Calculated properties

Compound, System, Functional, Remark, Distance from the F solute to the nearest Ta atom [angstrom], Distance from the F solute to the nearest Ni atom [angstrom], Distance from the F solute to the nearest N atom [angstrom], Distance from the F solute to the nearest Si atom [angstrom], Bader charge on the F solute atom [e], F solute Voronoi volume [Å3]
interstitial F at the Si-terminated NiSi2(111) ∥ Ta-terminated WC-prototype TaN(0001) coincidence interface, "solute at its lowest-energy site, one per 0.88 nm², with TaN strained -1% and -1% to fit a 7:12 surface-cell match at 10.9° rotation", r2SCAN, "an idealized interface, with no sites tried inside the TaN", 2.05, 2.42, 2.60, 2.62, -0.80, 11.9